Formula  Symmetry  Theory  E_f [eV atom⁻¹]
CuAlSn2P4  No. 7  r2SCAN+rVV10  -0.26
ZrSi2N4  Cc  r²SCAN  -1.33
Pa2AlC2  No. 63  r²SCAN  -0.41
Lu2In3P5  No. 6  r2SCAN+rVV10  -0.89